DFT results

With r2SCAN+rVV10 with HSE06 band edges, we obtain for trigonal Se (101̄0)/monoclinic SrSiO₃ (111̄) a valence offset (film less substrate) of 2.42 eV and a conduction offset (film less substrate) of -2.46 eV. With r2SCAN+rVV10 with HSE06 band edges, we obtain for orthorhombic RuAl₂ (101)/monoclinic AsS₂ (100) a valence offset (film less substrate) of 1.12 eV and a conduction offset (film less substrate) of -0.34 eV. With r2SCAN+rVV10, we obtain for tetragonal MgGeAs₂ (110)/tetragonal AgAlSe₂ (110), lattice match 2 (remark: this method missed its lab check) a valence offset (film less substrate) of 0.53 eV and a conduction offset (film less substrate) of -0.02 eV. Calculations on I-43d Bi4Ge3O12(110) on Ama2 Sr2GeSe4(100) with r2SCAN+rVV10 with HSE06 band edges yield a valence offset (film less substrate) of -0.99 eV.